PBE+D3(BJ) run on In2PAs (space group R3m), neutral As-on-In antisite (next to 1 As and 3 P), 32-atom cell finished: calculated gap between filled and empty levels = 0.000 eV
CHGNet 0.3.0 (machine-learned potential) run on InGaP2 (space group Pmn21), (100) surface, 6.0 Å film finished: surface energy = 0.31 J/m²